Compound	Space group	System	Functional	Remark	Result
α-quartz silicon(IV) oxide	No. 154	Re_{Si}, net magnetization 2 μB (q = +1), 1 μB (q = 0)	r²SCAN + one-dimensional multiphonon theory with HSE06 coupling	such values missed their lab check badly, and real capture can be far faster	direct MPE hole capture cross section at room temperature (initial charge 0) 2.8e-22 cm²
m-hafnium(IV) oxide	-	V_{O}, O site type: 3 × Hf at mean 2.08 Å, spin polarization 1 μB at q = +1 and 0 μB at q = 0, metastable minimum used for q = 0	DD-r²SCAN + one-dimensional multiphonon theory with HSE06 coupling	other routes probably dominate; such values missed their lab check badly, and real capture can be far faster	direct MPE electron capture cross section at room temperature (initial charge +1) 1.8e-18 cm²
wurtzite gallium mononitride	No. 186	Sc_{Ga}–V_{N} center, net magnetization 1 μB (q = +2), 0 μB (q = +1)	r²SCAN + one-dimensional multiphonon theory with HSE06 coupling	one charge would lose its carrier to a band; such values missed their lab check badly, and real capture can be far faster	direct MPE hole capture cross section at room temperature (initial charge +1) 1.9e-21 cm²
β-trisilicon tetranitride	-	Ge_{Si}–V_{N} center, N site type: 3 × Si at mean 1.74 Å, spin polarization 1 μB at q = -2 and 0 μB at q = -3, metastable minimum used for q = -2	r²SCAN + one-dimensional multiphonon theory with HSE06 coupling	it has rearranged away from the named sites; other routes probably dominate; the repulsion is overstated; such values missed their lab check badly, and real capture can be far faster	direct MPE electron capture cross section at room temperature (initial charge -2) 4.1e-23 cm²
diamond cubic Si	Fd-3m	C on Si's site next to Zn on Si's site, net spin 1 μB at charge -1 and 0 μB at charge -2	DD-r²SCAN + one-dimensional multiphonon theory with HSE06 coupling	the carrier changes its orbital on the way; from an extrapolated curve; other routes probably dominate; such values missed their lab check badly, and real capture can be far faster	direct MPE hole capture cross section at room temperature (initial charge -2) 5.3e-19 cm²
monoclinic gallium sesquioxide	-	C_{O}, 3-fold Ga-coordinated O site, mean distance 1.87 Å, total magnetic moment 1 μB for q = +1 and 0 μB for q = 0	HISS + one-dimensional multiphonon theory with HSE06 coupling	one charge is never the lowest (negative U); the host also self-traps holes; from an extrapolated curve; depends on where the coupling is taken; such values missed their lab check badly, and real capture can be far faster	direct MPE hole capture cross section at room temperature (initial charge 0) 2e-18 cm²
indium gallium zinc oxide	No. 10	Si_{Ga}–V_{O} center, with an ordered cation distribution, O site with local environment 1 Ga + 3 In, mean neighbour distance 2.15 Å, net spin moment 1 μB when the charge is +2 and 0 μB when it is +1, in a metastable geometry when it is +1	r²SCAN + one-dimensional multiphonon theory with HSE06 coupling	one charge is never the lowest (negative U); the pair isn't bound at some charges; other routes probably dominate; such values missed their lab check badly, and real capture can be far faster	direct MPE hole capture cross section at room temperature (initial charge +1) 7.7e-24 cm²
4H-carborundum	-	O_{i}, N↑ − N↓ equivalent to 1 μB at q = -1 and 0 μB at q = -2, higher-lying local minimum at q = -1	r²SCAN + one-dimensional multiphonon theory with HSE06 coupling	one charge is never the lowest (negative U); the carrier changes its orbital on the way; such values missed their lab check badly, and real capture can be far faster	direct MPE electron capture cross section at room temperature (initial charge -1) 1.3e-21 cm²